r2SCAN gives Ni$_{Au}$ in hexagonal SrAuP (strontium gold phosphide) in P6$_3$/mmc (1 in every 8 substituted) a lattice parameter along the a axis of 4.274 angstrom, a c-axis lattice parameter of 8.614 angstrom, a ⟨d$_{NN}$⟩ (dopant site, 3-fold coordination) of 2.291 angstrom and a per-atom volume change ΔV/V$_0$ of -1.996 %.